transition-state theory on r²SCAN+rVV10 run on amorphous SiO2 surface bearing 4.1 OH groups per nm², reaction O-H* + HfI4 → O-HfI3* + HI, 10 Pa gas pressure, 1.45 nm² cell (remark: this method missed its lab check on sticking probabilities; one patch of a glass that a learned potential made; the adsorbed and transition states count from slightly different forms of the surface; the slab has a lower form) finished: activation energy of the reaction from the adsorbed state, from the local Arrhenius slope at 250 °C = 0.41 eV, log10(ν / s⁻¹) of the reaction out of the adsorbed state at 250 °C = 13.8, log10 of the first-order rate constant for reaction of the adsorbed species, in s⁻¹, at 250 °C = 9.8
transition-state theory on ωB97M-V//r²SCAN+rVV10 run on amorphous Si3N4 with 4.3 NH2 and 4.3 NH per nm², reaction [C2F3O2]* + Ru(tmm)(CO)3 → [C2F3O2]Ru(tmm)(CO)2* + CO (Ru(tmm)(CO)3 = tricarbonyl(trimethylenemethane)ruthenium) at a full inhibitor layer of CF3COOH (bound by CF3COOH + NH2* → C2O2F3* + NH3; 3.4 per nm²), 1.16 nm² cell, gas at 10 Pa (remark: not checked against measurements; an unconfirmed saddle; its edge-sharing tetrahedra may be unusually reactive; one patch of a glass that a learned potential made; the slab has a lower form; with estimated vibrations) finished: activation energy of the reaction from the adsorbed state, from the local Arrhenius slope at 250 °C = 1.59 eV, log10 of the first-order rate constant for reaction of the adsorbed species, in s⁻¹, at 250 °C = -1.8, base-10 logarithm of the reverse rate coefficient in s⁻¹ at 250 °C = 10.3, decadic logarithm of the reaction probability per incident molecule at 250 °C = -14.8